Computed values

H₂ on Cl-precovered Mo(321) (7.2 Cl/nm²), 1.11 nm² surface supercell by rev-vdW-DF2 => shortest H–Mo bond length between adsorbate and surface 1.93 Å, H–H bond length in the adsorbate 0.85 Å